Calculated properties

| Formula | Space group | System | Functional | Remark | Result | expt. |
|---|---|---|---|---|---|---|
| PtSeTe | #12 | - | r2SCAN+D3(BJ) | - | lattice constant a 12.50 Å; unit-cell edge length b 3.892 Å; unit cell dimension c 12.42 Å | - |
| PtBi2 | Pnnm | - | DFT-r2SCAN | - | lattice constant a 5.635 Å; unit-cell edge length b 6.805 Å; unit cell dimension c 4.203 Å; calculated density 12.63 g/cc; mean nearest-neighbour distance 2.767 Å; minimum nearest-neighbour distance 2.767 Å | PtBi2 (pyrite, Pa-3): density = 13.526 g/cm³ (298 K) |
| Al3Ga2In2N7 | #160 | substitutional Ge on the Ga site (site 1 of 2), substituted fraction x = 1/6 | DFT-r2SCAN | - | lattice constant a 3.236 Å; unit cell dimension c 56.40 Å; average bond length at the dopant site (4 nearest neighbors) 1.904 Å; ΔV_atom/V_atom 0.605 % | - |
| RbLiZnSe2 | I-4m2 | As substituting for Se, 1 in 18 | DFT-HSE06 | - | lattice constant a 4.163 Å; unit cell dimension c 14.34 Å; average bond length at the dopant site (4 nearest neighbors) 2.601 Å; ΔV_atom/V_atom 0.340 % | - |
| CrFeLaP2 | #119 | substitutional Cu on the Fe site, substituted fraction x = 1/5 | DFT-r2SCAN | - | lattice constant a 3.780 Å; unit cell dimension c 11.95 Å; average bond length at the dopant site (4 nearest neighbors) 2.343 Å; ΔV_atom/V_atom 0.882 % | - |
| Hf2InN | #160 | - | DFT-r2SCAN | - | lattice constant a 3.228 Å; unit cell dimension c 22.30 Å; calculated density 12.03 g/cc; mean nearest-neighbour distance 2.452 Å; minimum nearest-neighbour distance 2.233 Å | - |
| Ag2S4SnZn | #121 | substitutional Pd on the Sn site, substituted fraction x = 1/4 | DFT-r2SCAN | - | lattice constant a 5.519 Å; unit cell dimension c 11.77 Å; average bond length at the dopant site (4 nearest neighbors) 2.313 Å; ΔV_atom/V_atom -2.257 % | - |
| Ge3SSeTe | #8 | substitutional Sb on the Se site, substituted fraction x = 1/4 | DFT-PBEsol | - | lattice constant a 7.036 Å; unit-cell edge length b 3.936 Å; unit cell dimension c 9.700 Å; average bond length at the dopant site (6 nearest neighbors) 2.829 Å; ΔV_atom/V_atom -0.028 % | - |
| As3CsZn4 | #123 | substitutional Ra on the Cs site, substituted fraction x = 1/4 | DFT-r2SCAN | - | lattice constant a 4.235 Å; unit cell dimension c 10.20 Å; average bond length at the dopant site (20 nearest neighbors) 3.985 Å; ΔV_atom/V_atom -1.796 % | - |
| In2MgSr3 | #10 | - | DFT-r2SCAN | - | lattice constant a 5.776 Å; unit-cell edge length b 4.097 Å; unit cell dimension c 9.158 Å; calculated density 4.170 g/cc; mean nearest-neighbour distance 3.497 Å; mean nearest-neighbour (NN) distance of magnesium for a coordination number of 14 3.779 Å | - |
| O4SrW | #15 | substitutional Ti on the Sr site, substituted fraction x = 1/4 | DFT-PBEsol | - | lattice constant a 7.301 Å; unit-cell edge length b 11.53 Å; unit cell dimension c 5.211 Å; average bond length at the dopant site (8 nearest neighbors) 2.433 Å; ΔV_atom/V_atom -6.901 % | - |
| MnNNi2Pt | #123 | substitutional Cu on the Mn site, substituted fraction x = 1/8 | DFT-r2SCAN | - | lattice constant a 3.800 Å; unit cell dimension c 7.758 Å; average bond length at the dopant site (2 nearest neighbors) 1.945 Å; ΔV_atom/V_atom -0.373 % | - |
| O7SrV3 | #59 | substitutional Cl on the O site (2-fold site), substituted fraction x = 1/28 | DFT-HSE06 | - | lattice constant a 5.311 Å; unit-cell edge length b 10.42 Å; unit cell dimension c 5.722 Å; average distance from the dopant atom to the nearest neighboring atom 2.265 Å; ΔV_atom/V_atom 2.893 % | - |
| O4SrY2 | #63 | substitutional Na on the Sr site, 25% Na-doped | DFT-r2SCAN | - | lattice constant a 3.363 Å; unit-cell edge length b 11.19 Å; unit cell dimension c 11.01 Å; average bond length at the dopant site (6 nearest neighbors) 2.642 Å; ΔV_atom/V_atom -0.493 % | - |
| Al2C2TaTi3 | #156 | - | DFT-r2SCAN | - | lattice constant a 3.052 Å; unit cell dimension c 13.81 Å; calculated density 5.999 g/cc; mean nearest-neighbour distance 2.304 Å; minimum nearest-neighbour distance 2.098 Å | - |
| V | #229 | Ti substitutional, substituted fraction x = 1/32 | DFT-r2SCAN | - | lattice constant a 2.991 Å; average bond length at the dopant site (8 nearest neighbors) 2.652 Å; ΔV_atom/V_atom 0.801 % | - |
| KLaO6Ti2 | #123 | substitutional N on the O site (site 2 of 3), 16.7% N-doped | DFT-r2SCAN | - | lattice constant a 3.924 Å; unit cell dimension c 7.917 Å; average bond length at the dopant site (2 nearest neighbors) 2.037 Å; ΔV_atom/V_atom 1.887 % | - |
| CaCuF5 | #15 | substitutional O on the F site (site 1 of 3), 10% O-doped | DFT-r2SCAN | not the ground state | lattice constant a 8.931 Å; unit-cell edge length b 6.437 Å; unit cell dimension c 7.485 Å; average bond length at the dopant site (2 nearest neighbors) 1.927 Å; ΔV_atom/V_atom 0.959 % | - |
| delta-AuSn | #194 | substitutional W on the Au site, substituted fraction x = 1/16 | DFT-r2SCAN | - | lattice constant a 4.336 Å; unit cell dimension c 5.612 Å; average bond length at the dopant site (8 nearest neighbors) 2.791 Å; ΔV_atom/V_atom -0.687 % | - |
| BaYF5 | C2/c | Cl substituting for F (2-fold site), 1 in 20 | DFT-HSE06 | - | lattice constant a 4.610 Å; unit-cell edge length b 16.11 Å; unit cell dimension c 5.931 Å; average bond length at the dopant site (2 nearest neighbors) 2.729 Å; ΔV_atom/V_atom 3.831 % | - |
| C2N3VZr4 | #44 | - | DFT-r2SCAN | - | lattice constant a 3.241 Å; unit-cell edge length b 4.524 Å; unit cell dimension c 16.13 Å | - |
| B2CNp | #166 | substitutional P on the B site, substituted fraction x = 1/12 | DFT-PBEsol | - | lattice constant a 6.594 Å; unit cell dimension c 10.53 Å; average distance from the dopant atom to the nearest neighboring atom 1.674 Å; ΔV_atom/V_atom 3.202 % | - |
| La7Pt4Ru | #8 | substitutional Ni on the Pt site (site 4 of 4), substituted fraction x = 1/12 | DFT-r2SCAN | - | lattice constant a 13.84 Å; unit-cell edge length b 4.138 Å; unit cell dimension c 12.59 Å; average bond length at the dopant site (6 nearest neighbors) 2.903 Å; ΔV_atom/V_atom -0.750 % | - |
| Al3B2GaP6 | #5 | - | DFT-r2SCAN | - | lattice constant a 5.105 Å; unit-cell edge length b 15.99 Å; unit cell dimension c 5.106 Å | - |